Compound	Space group	Method	Mean voltage with Li down to 0.05 V [V]	Capacity for Li down to 0.05 V [mAh/g]	Change of volume with Li down to 0.05 V [%]
Cu₅S₄	I-42m	r²SCAN	1.52	631	92
CuTi5S10	P-1	r²SCAN	1.13	860	88